Computed values

compound  space group  system  functional  remark  formation enthalpy [eV/atom]
Pb2SSe  Imma  -  DFT-PBEsol  -  -0.54
Ag5Pb2O6  P-31m  -  SevenNet-0 (machine-learned potential)  -  -0.51
MgBe2As2  P-3m1  -  vdW-DF-cx  -  -0.33
Hf4S3Se3Te2  Pm  -  TPSS  doubtful: it includes the strain energy of another functional's geometry  -1.31
HfSn3S7Se  P3m1  -  SevenNet-0+D3(BJ) (machine-learned potential)  -  -0.81
TaNb3C4  Pmm2  -  DFT-r2SCAN  doubtful: it includes the strain energy of another functional's geometry  -0.63
Mo4Se3Te5  P3m1  -  rev-vdW-DF2  -  -0.39
Sr2ZrTiO6  P4/mmm  -  DFT-r2SCAN  doubtful: it includes the strain energy of another functional's geometry  -3.48
Cd2ZnTe3  P3m1  P3m1 chemical order, 33% hetero-pairs  MACE-MPA-0 (machine-learned potential)  -  -0.48
ZrPtGe  F-43m  -  PW91  -  -1.02
Mg2CdSn5O8  Pm  -  DFT (LDA)  -  -1.57
SnSi3O8  R3m  -  DFT (LDA)  doubtful: it includes the strain energy of another functional's geometry  -2.48
SrNiBO4  Ccc2  -  PBE+U  -  -2.34
ZrTiSiGe  Pmm2  -  DFT-PBEsol  -  -0.61
HfTi  R-3m  -  TPSS  doubtful: it includes the strain energy of another functional's geometry  0.12
ZrV3Si4  Pm  -  DFT (LDA)  doubtful: it includes the strain energy of another functional's geometry  -0.51
CaHg5  P6/mmm  -  DFT-PBEsol  -  -0.19
Cu3Al3VO8  R-3m  -  PBE+U  -  -2.16
HfZrN2  C2  -  rev-vdW-DF2  doubtful: it includes the strain energy of another functional's geometry  -1.97
niobium dioxide bromide (NbO2Br)  P4/mmm  -  DFT-PBEsol  doubtful: it includes the strain energy of another functional's geometry  -2.08
In4GaAlN6  P3m1  -  PET-MAD-S 1.6 (machine-learned potential)  -  -0.38
Au3Sb4Sn2  P-3m1  -  PET-OMat-S (machine-learned potential)  -  -0.02
Pb2TiNbO6  P4/mmm  -  DFT-r2SCAN  doubtful: it includes the strain energy of another functional's geometry  -2.38
V3Fe8Al  P3m1  -  DFT-PBE  -  -0.11
SnSi2Ge3  P3m1  -  DFT (LDA)  doubtful: it includes the strain energy of another functional's geometry  0.10
NdAuOS  P4/nmm  -  MACE-MPA-0 (machine-learned potential)  -  -1.88
EuFe6Ga2Ge4  P6/mmm  -  PBE+U  -  -0.22
Cu6SnGa  Pmm2  -  DFT-r2SCAN  doubtful: it includes the strain energy of another functional's geometry  -0.03
Cd3HgZn2Te6  Cm  -  DFT (LDA)  doubtful: it includes the strain energy of another functional's geometry  -0.30
Sr6N2PSb  P4/mmm  -  PET-OMat-S (machine-learned potential)  -  -0.87
Ga5AlAs6  P3m1  -  PW91  doubtful: it includes the strain energy of another functional's geometry  -0.38
ScGaN2  R-3m  -  r²SCAN+rVV10  doubtful: it includes the strain energy of another functional's geometry  -1.26